{"formula": "gas-phase reaction AlH3(NEtMe2) → AlH2(NEtMe2) + H", "xc": "a collision-limit estimate on ωB97M(2)//PBE0-D3(BJ)", "remark": "not checked against measurements", "log10 of the upper limit to the high-pressure-limit rate constant (s⁻¹) at 200 °C": -24.4, "log10 of the upper limit to the high-pressure-limit rate constant (s⁻¹) at 300 °C": -17.2, "log10 of the upper limit to the high-pressure-limit rate constant (s⁻¹) at 400 °C": -12.1}
{"formula": "amorphous multicomponent oxide with In, Ga and Zn cations in a mole ratio of 1:3:2", "case": "In atom (bonded to 6 O; 2.98 Å from the defect) at an O vacancy holding two H (charge +2; as one H on metal and a hydroxyl; the missing O was bonded to 2 Ga and 1 Zn; nearest metals Ga at 1.9 Å, Ga at 2.0 Å, Zn at 2.9 Å, Ga at 3.3 Å and Ga at 3.3 Å)", "xc": "LAK on r2SCAN geometries", "remark": "such values missed their lab check, which had only other elements; a learned potential made the glass", "¹¹⁵In quadrupole coupling C_Q (eQV_zz/h) [MHz]": 301}
{"formula": "β-ZrF4(100) with one added ZrF4 unit", "case": "reaction Zr* + 4 F* + NH3(g) → ZrF4(NH3)(g) at the added Zr atom (originally bonded to 6 F), 1.54 nm² cell", "xc": "RPBE//r2SCAN+rVV10", "remark": "not checked against measurements", "net reaction energy per atom removed [eV]": -0.89}
{"formula": "pristine (0001) facet of β-phase Si₃N₄", "case": "Cl atom (bonded to Hf, and to Si of the surface; one of 3 alike) of intact adsorbed HfCl4, adsorbed at an areal density of 0.67/nm²", "xc": "PBEsol ΔSCF on r2SCAN+rVV10 geometries", "remark": "not checked against measurements; the surface is metastable, as it has a lower form; partly dissociated, with a bond stretched by over 18%", "EB(Cl 2p3/2) − EB(Cl 2p3/2, Cl bonded to Hf in HfCl₄ gas) [eV]": -0.80}
{"formula": "Co at the Σ7 (321)[-111] symmetric tilt grain boundary in bcc W", "case": "substituting for W, 5.32 solute atoms per nm²", "xc": "DFT-r2SCAN", "remark": "the solute changed the boundary's structure", "nearest-neighbour Co–W spacing (minimum) [Å]": 2.37, "shortest Co–Co interatomic distance [Å]": 2.74, "Q_Bader of solute Co [e]": -0.53, "Δδn (normal expansion, relative to clean GB) [Å]": -0.38}
{"formula": "the gas-phase reaction AsEt3 → AsHEt2 + C2H4", "xc": "transition-state theory on CCSD(T)//PBE0-D3(BJ)", "remark": "not checked against measurements", "log10 k∞ (s⁻¹) at 200 °C": -16.2, "log10 k∞ (s⁻¹) at 300 °C": -10.9, "log10 k∞ (s⁻¹) at 400 °C": -7.2}
{"formula": "clean germanium-terminated silicon (001) surface, 2×1", "case": "reaction N (adatom) + Ge (top layer) → N (top layer) + Ge (adatom) (an adatom's exchange into the top layer), 2.36 nm² surface cell", "xc": "transition-state theory on RPBE//r2SCAN+rVV10", "remark": "not checked against measurements", "lg(k/s⁻¹) at 400 °C": 10.1, "lg(k/s⁻¹) at 600 °C": 10.6, "lg(k/s⁻¹) at 800 °C": 11.0, "lg(k/s⁻¹) at 1000 °C": 11.2}
{"formula": "gas-phase reaction VO(OiPr)3 + NH3 → VO(NH2)(OiPr)2 + iPrOH", "xc": "r2SCAN-D4//PBE0-D3(BJ)", "remark": "not checked against measurements; the barrier from the reactants' complex may be much higher", "HTS − ΣH(separated reactants) at 298 K, one step [kJ/mol]": 71.6}
{"formula": "Al in place of Ti at the 180° domain wall on (100) in tetragonal BaTiO3", "case": "with a and b clamped to SrTiO3, charge -1, defect at (0.5, 0.5, 0.5) of the non-polar parent's cell, one defect per 65 Å² of wall, wall moving held flat", "xc": "LDA on r2SCAN+rVV10 geometries", "remark": "not checked against measurements; uncorrected for its images' field, which can attract the wall; may not be converged with the cell's length", "energy barrier for the domain wall to step through the defect in the easier direction [eV]": 0.216, "migration barrier for the domain-wall step through the defect, harder direction [eV]": 0.216, "ΔE_barrier for the DW to pass the defect, overall, easier direction [eV]": 0.361, "largest overall uphill energy for the domain wall to get past the defect, harder of the two directions [eV]": 0.362}
{"formula": "the reaction Al(C2H5)3Br* → Al(C2H5)3* + Br* on Al/Sc-terminated Al3Sc(111)", "xc": "rev-vdW-DF2", "remark": "this method puts whole depositions too far uphill", "reaction energy for separately adsorbed reactants and products [eV]": -0.46}
{"formula": "an interstitial H2 molecule in amorphous In-Ga-Zn oxide (In:Ga:Zn = 5:1:3)", "xc": "DD-PBE0", "remark": "a learned potential made the glass; not checked against measurements", "SD across sites bordering voids of the minimum one-step dissociation barrier of H₂ to M–H and OH (charge state 0) [eV]": 0.17, "standard deviation across sites next to voids of the minimum single-jump diffusion barrier of H₂ (q = 0) [eV]": 0.64}
{"formula": "OH adsorbed on Al-terminated γ-TiAl(110)", "xc": "optB88-vdW//rev-vdW-DF2", "remark": "the same calculation in rev-vdW-DF2 missed its lab check", "reaction energy of formation from gaseous H₂O and gaseous H₂ [eV]": -1.35}
{"formula": "gas-phase ion-pair formation e⁻ + SnH3(SMe) → SnH3⁺ + SMe⁻ + e⁻", "xc": "PBE0-D3(BJ)//ωB97X-D3(BJ)", "remark": "not checked against measurements", "Eth (thermochemical, 0 K) [eV]": 8.78}
{"formula": "clean Si(001)-2×1", "case": "neutral Bi atom on Si's site, 2.36 nm² cell", "xc": "HSE06-D3(BJ)//r2SCAN+rVV10", "remark": "r2SCAN+rVV10 missed its lab check; its electronic state is in doubt", "ΔE(9→top), negative when favorable [eV]": -2.14, "E_seg(9→2), negative = favourable [eV]": -0.57, "third-layer segregation energy between the dimer rows, referenced to the ninth layer, negative if favourable [eV]": -0.43, "E_seg(9→3), site below a dimer row, negative = favourable [eV]": -0.07, "segregation energy from the ninth to the fourth atomic layer (between the dimer rows), negative if favourable [eV]": -0.40, "layer-9-to-layer-4 segregation energy, beneath-dimer-row position, negative values favour segregation [eV]": -0.21}
{"formula": "intermediate complex in the ligand exchange TaCl₅ + AlI₃ → TaCl₄I + AlClI₂ in the gas phase", "case": "on the singlet surface, new bonds made with the old ones still present", "xc": "ωB97X-D3(BJ)", "ΔS(298 K, 1 bar) relative to separated reactants [J/(mol K)]": -168.8, "net Hirshfeld charge on the first reactant moiety [e]": 0.05}
{"formula": "CH₂CHCCH(ads) on hex. MoSi₂(101̄1) (Si-term.)", "xc": "detailed balance with unit sticking on rev-vdW-DF2", "remark": "this method missed its lab check on binding energies", "lg(k_des/s⁻¹) at T = 200 °C": -17.4, "lg(k_des/s⁻¹) at T = 300 °C": -10.8, "lg(k_des/s⁻¹) at T = 400 °C": -6.3}
{"formula": "clean (111) surface of rhodium", "case": "O atom (in OS; bonded to S) of reacted SOCl2 (split into OS (on Rh) and 2 × Cl (on Rh)), adsorbed at an areal density of 1.01/nm²", "xc": "PBEsol ΔSCF on r2SCAN+rVV10 geometries", "remark": "not checked against measurements; other products may be lower", "O 1s binding energy plus the adsorbate-free surface's work function minus the 1s binding energy of O bonded to S in gaseous SOCl₂ [eV]": -3.88}
{"formula": "isolated neutral Ne–Sb atom pair", "case": "spin treatment: unrestricted, state: lowest found", "xc": "scalar-relativistic r2SCAN", "number of excess majority-spin electrons at a distance of 1.8 Å": 1, "number of excess majority-spin electrons at a distance of 2 Å": 3, "number of excess majority-spin electrons at a distance of 2.2 Å": 3, "number of excess majority-spin electrons at a distance of 2.4 Å": 3, "number of excess majority-spin electrons at a distance of 2.6 Å": 3, "number of excess majority-spin electrons at a distance of 2.8 Å": 3}
{"formula": "TiN(100) slab with N/Ti termination and a NH₃ adsorbate layer", "case": "surface cell area 1.07 nm²", "xc": "rev-vdW-DF2", "work function at a coverage of 0.9 per nm² [eV]": 2.63, "layer-averaged Bader charge of the adsorbates at a surface density of 0.9 nm⁻² [e]": 0.03, "work function at a coverage of 3.7 per nm² [eV]": 2.29, "layer-averaged Bader charge of the adsorbates at a surface density of 3.7 nm⁻² [e]": -0.07, "work function at a coverage of 5.6 per nm² [eV]": 2.43, "layer-averaged Bader charge of the adsorbates at a surface density of 5.6 nm⁻² [e]": -0.10}
{"formula": "gaseous ZnH2", "case": "name: zinc dihydride", "xc": "binary-encounter-Bethe (BEB) theory on Hartree-Fock orbitals with an ωB97M-V threshold", "remark": "not checked against measurements", "100 eV total electron ionisation (EI) cross-section [Å²]": 3.76, "200 eV total electron ionisation (EI) cross-section [Å²]": 3.16, "500 eV total electron ionisation (EI) cross-section [Å²]": 2.10, "1000 eV total electron ionisation (EI) cross-section [Å²]": 1.38}
{"formula": "intermediate in the aqueous cleavage of the Ge-Sn bond of GeH3-SnH3 (a cluster model of GeSn) by water", "case": "3 further explicit waters, in pure water, direct path with no adduct; at this point: with the bond broken and a new group on the center", "xc": "ωB97M-V/SMD//B3LYP-D4", "q_IAO(central Ge) [e]": 0.84, "leaving-tin IAO charge [e]": -0.11, "Wiberg bond index of the newly formed Ge–O bond": 0.60}
{"formula": "gas-phase dissociative ionization e⁻ + WO2(OMe) → WO(OMe) + O⁺ + 2 e⁻", "xc": "r2SCAN-D4//ωB97X-D3(BJ)", "remark": "not checked against measurements", "Eth (thermochemical, 0 K) [eV]": 21.13}
{"formula": "the gas-phase ion-pair formation e⁻ + HfCl4(NMe3) → HfCl4⁻ + NMe3⁺ + e⁻", "xc": "B2GP-PLYP-D3(BJ)//ωB97X-D3(BJ)", "remark": "not checked against measurements", "Eth (thermochemical, 0 K) [eV]": 7.82}
{"formula": "benzotriazole adsorbed on amorphous SiO2 with 4.1 F per nm²", "case": "coverage 0.69 per nm², intact", "xc": "r2SCAN+rVV10", "remark": "not checked against measurements; one small patch, and a learned potential made the glass; the surface is metastable, as it has a lower form", "ΔE_ads (negative means binding) [eV]": -0.84}
{"formula": "the gas-phase reaction GaCl2(NHEt) → GaCl2(NH2) + C2H4", "xc": "CCSD(T)//PBE0-D3(BJ)", "remark": "not checked against measurements", "ΔH_rxn at 298 K [kJ/mol]": 65.0}
{"formula": "amorphous In-Ga oxide (In:Ga = 2:1)", "case": "Ga atom (bonded to 4 O; to 5 O without the defect; 2.10 Å from the defect) at an O vacancy holding one H (charge +1; as H on metal; the missing O was bonded to 3 In and 1 Ga; nearest metals In at 2.1 Å, Ga at 2.1 Å, In at 2.4 Å, In at 2.6 Å and In at 3.3 Å)", "xc": "DFT-r2SCAN", "remark": "such values missed their lab check; a learned potential made the glass", "⁷¹Ga quadrupolar coupling constant C_Q [MHz]": 22.3, "electric-field-gradient (EFG) asymmetry η": 0.37}
{"formula": "GaN (wurtzite), Sc content 16.7% of cation sites", "case": "(0001) film, in-plane biaxial strain -2%, a single quasi-random Ga₄₀Sc₈N₄₈ configuration", "xc": "DFT-PBEsol", "remark": "not checked against measurements", "low-frequency dielectric constant for E ⊥ c, clamped cell": 10.30, "static dielectric tensor component ε33 at fixed strain": 11.74}
{"formula": "gas-phase reaction Al(CH2SiMe3)Cl2 → AlCl2 + CH2SiMe3", "xc": "a collision-limit estimate on ωB97M(2)//PBE0-D3(BJ)", "remark": "not checked against measurements", "log10 of the upper limit to the high-pressure-limit rate constant (s⁻¹) at 200 °C": -20.0, "log10 of the upper limit to the high-pressure-limit rate constant (s⁻¹) at 300 °C": -13.0, "log10 of the upper limit to the high-pressure-limit rate constant (s⁻¹) at 400 °C": -8.1}
{"formula": "CH3CCH adsorbed on Mo(110)", "xc": "detailed balance with unit sticking on r2SCAN+rVV10//rev-vdW-DF2", "remark": "the same calculation in rev-vdW-DF2 missed its lab check on binding energies", "lg(k_des/s⁻¹) at T = 200 °C": -28.4, "lg(k_des/s⁻¹) at T = 300 °C": -20.4, "lg(k_des/s⁻¹) at T = 400 °C": -14.8}
{"formula": "Si(110) surface with its remaining dangling bonds terminated by H", "case": "reaction SiH2Cl2(g) → SiH2Cl* + Cl* (dissociative adsorption; SiH2Cl goes to the Ge atom and Cl to the Si atom) at two bonded surface atoms (bare Si and bare Ge), 1.25 nm² surface cell", "xc": "HSE06-D3(BJ)//r2SCAN+rVV10 with a CCSD(T) cluster correction", "remark": "not checked against measurements", "adsorption energy of the reactant before it reacts (negative values mean binding) [eV]": -0.41, "overall reaction energy, from the separated reactants to the product [eV]": -2.17}
{"formula": "diamond cubic Si", "sg": "Fd-3m", "case": "Ni on Si's site, charge +1, spin 1/2, about C3v symmetry, nucleus: Si with 1 Ni at 2.29 Å and 3 Si at 2.35 to 2.39 Å, 2.29 Å from the atom with the most spin, mean of 3 alike", "xc": "PBEsol on HSE06 geometries", "remark": "sensitive to the k-mesh", "Voronoi atomic spin population ρ [electrons]": 0.034}
{"formula": "ordered Hf₀.₅Zr₀.₅O₂", "sg": "Pc", "case": "Ga on the Hf site, net spin moment: 2 μB for charge +1, 1 μB for charge 0, metastable defect configuration for charge +1", "xc": "DFT-r2SCAN", "remark": "the same atoms are lower as another defect; one charge would lose its carrier to a band; such values missed their lab check", "effective phonon energy ħΩ in charge state +1, along the +1/0 configuration coordinate [meV]": 18, "Franck–Condon energy EFC in final charge state 0, from the ground-state geometry of initial charge state +1 [eV]": 0.71, "mean number of phonons emitted (Huang–Rhys factor) on relaxing in charge state 0 from the charge +1 geometry": 18, "effective phonon energy ħΩ in charge state 0, along the +1/0 configuration coordinate [meV]": 30, "emission linewidth at 0 K for electron capture by the +1 charge state [eV]": 0.46}